According to r2SCAN meta-GGA, Pd4Au3Ge (I4/mmm) has a modulus of the germanium nuclear quadrupole coupling e²Qq/h of 16.4 MHz and a highest pure quadrupole resonance frequency of germanium of 2.73 MHz.

At the r²SCAN+rVV10 level, CsNaCeBr6 (P-31c) shows a modulus of the bromine nuclear quadrupole coupling e²Qq/h of 64.2 MHz and a highest pure quadrupole resonance frequency of bromine of 32.4 MHz.

According to r2SCAN meta-GGA, LaMgIrO6 (P312) has a modulus of the magnesium nuclear quadrupole coupling e²Qq/h of 1.35 MHz, a highest pure quadrupole resonance frequency of magnesium of 0.405 MHz, a Vzz(O) of 6.14 ×10²¹ V/m², a η of the EFG at O of 0.69, a modulus of the oxygen nuclear quadrupole coupling e²Qq/h of 3.80 MHz and a highest pure quadrupole resonance frequency of oxygen of 1.06 MHz.

According to r2SCAN meta-GGA, Hf2Ir2Al (Immm) has a modulus of the aluminum nuclear quadrupole coupling e²Qq/h of 19.1 MHz and a highest pure quadrupole resonance frequency of aluminum of 5.35 MHz.

At the r²SCAN+U level, CaLa2FeO6 (C2/m) shows a modulus of the lanthanum nuclear quadrupole coupling e²Qq/h of 74.6 MHz, a highest pure quadrupole resonance frequency of lanthanum of 14.6 MHz, a Vzz(Fe) of 1.79 ×10²¹ V/m² and a η of the EFG at Fe of 0.68.

At the r2SCAN meta-GGA level, SrMgAuSn2 (I-4m2) shows a modulus of the magnesium nuclear quadrupole coupling e²Qq/h of 4.56 MHz, a highest pure quadrupole resonance frequency of magnesium of 1.37 MHz, a Vzz(Sn) of -15.4 ×10²¹ V/m² and a η of the EFG at Sn of 0.32.

At the r²SCAN+U level, BaPuTiO6 (P-31c) shows a modulus of the titanium nuclear quadrupole coupling e²Qq/h of 1.70 MHz, a highest pure quadrupole resonance frequency of titanium of 0.364 MHz, a Vzz(O) of 3.04 ×10²¹ V/m², a η of the EFG at O of 0.81, a modulus of the oxygen nuclear quadrupole coupling e²Qq/h of 1.88 MHz and a highest pure quadrupole resonance frequency of oxygen of 0.514 MHz.

According to r2SCAN meta-GGA, Mg2Ir2Zn (Immm) has a modulus of the zinc nuclear quadrupole coupling e²Qq/h of 33.6 MHz and a highest pure quadrupole resonance frequency of zinc of 9.27 MHz.

According to r2SCAN meta-GGA, Sc2GaBi (Cmcm) has a modulus of the bismuth nuclear quadrupole coupling e²Qq/h of 22.6 MHz and a highest pure quadrupole resonance frequency of bismuth of 3.76 MHz.

According to r2SCAN meta-GGA, BaCu4S4 (I4/m) has a modulus of the copper nuclear quadrupole coupling e²Qq/h of 11.1 MHz, a highest pure quadrupole resonance frequency of copper of 6.10 MHz, a Vzz(S) of -6.13 ×10²¹ V/m², a η of the EFG at S of 0.59, a modulus of the sulfur nuclear quadrupole coupling e²Qq/h of 10.3 MHz and a highest pure quadrupole resonance frequency of sulfur of 5.43 MHz.

According to r2SCAN meta-GGA, Ba2MgAg3As4 (P-4m2) has a modulus of the magnesium nuclear quadrupole coupling e²Qq/h of 0.378 MHz and a highest pure quadrupole resonance frequency of magnesium of 0.113 MHz.

At the r²SCAN+rVV10 level, Ba2ScPaS6 (P2_1/c) shows a modulus of the scandium nuclear quadrupole coupling e²Qq/h of 1.94 MHz, a highest pure quadrupole resonance frequency of scandium of 0.414 MHz, a Vzz(Pa) of 1.81 ×10²¹ V/m² and a η of the EFG at Pa of 0.96.